Q: What does PBEsol give for monoclinic TiCoNi$_{4}$Al$_{4}$ [Cm]?
A: The lowest optical-branch frequency at the BZ center (negative for an imaginary mode) is 124.5 cm^-1.

Q: What does PBEsol give for rhombohedral PtAgCu$_{5}$Al [R3m]?
A: The lowest optical-branch frequency at the BZ center (negative for an imaginary mode) is 80.63 cm^-1.

Q: What does PET-OMat-S (machine-learned potential) give for cubic RuCuZn$_{2}$ [Fm-3m]?
A: The lowest optical-branch frequency at the BZ center (negative for an imaginary mode) is 153.0 cm^-1.

Task: estimate the PBEsol result for monoclinic MgY$_{2}$HfO$_{6}$ [P2$_{1}$/c].
Answer: lowest optical-branch frequency at the BZ center (negative for an imaginary mode) 77.22 cm^-1

Q: What does PBEsol give for ZrCrB [P4/nmm]?
A: The lowest optical-branch frequency at the BZ center (negative for an imaginary mode) is 189.9 cm^-1.

Task: estimate the PBEsol result for In5As2Sb3 [R-3m].
Answer: lowest optical-branch frequency at the BZ center (negative for an imaginary mode) 39.97 cm^-1

Q: What does rVV10 give for monoclinic TaPdTe$_{2}$ [P2$_{1}$/c]?
A: The lowest optical-branch frequency at the BZ center (negative for an imaginary mode) is 44.18 cm^-1.

Q: What does PBEsol give for trigonal KNaPH [P3m1]?
A: The lowest optical-branch frequency at the BZ center (negative for an imaginary mode) is 78.92 cm^-1.

Q: What does PET-OMAD-S (machine-learned potential) give for BaIn3Bi [I4mm]?
A: The lowest optical-branch frequency at the BZ center (negative for an imaginary mode) is 19.94 cm^-1.

Q: What does MACE-MPA-0 (machine-learned potential) give for trigonal NbFe$_{3}$Ga$_{2}$ [P-3m1]?
A: The lowest optical-branch frequency at the BZ center (negative for an imaginary mode) is 69.93 cm^-1.

Task: estimate the PBEsol result for monoclinic Ga$_{2}$Al$_{2}$AsSb$_{3}$ [Cm].
Answer: lowest optical-branch frequency at the BZ center (negative for an imaginary mode) 44.01 cm^-1

Task: estimate the PET-MAD-S 1.6 (machine-learned potential) result for tetragonal TaPt$_{4}$ [I4/m].
Answer: lowest optical-branch frequency at the BZ center (negative for an imaginary mode) 94.25 cm^-1